Calculated properties

When substitutional Cl on the C site (site 3 of 3) in orthorhombic CrZrTaC₃ [Imm2, No. 44] (1 in 15) is calculated with v2-sregTM, the density of states within about 0.4 eV of the Fermi energy is 0.305 states/eV per atom, the spin polarization near the Fermi level is 9.23 %, the total magnetic moment per cell is 8.715 μ_B and the highest spin moment of any atom is 2.228 μ_B.